Computed values

[r²SCAN] Ti₃Ru₃IrPt₂Sn₃ [No. 44], +2.25% uniaxial strain along [100]: energy relative to the unstrained structure = 4.041 meV/atom, applied uniaxial stress (σ > 0 for tension) = 3.730 GPa
[EAM (force field)] γ-TiAl [P4/mmm], +0.5% uniaxial strain along [001]: energy relative to the unstrained structure = 0.165 meV/atom, applied uniaxial stress (σ > 0 for tension) = 0.645 GPa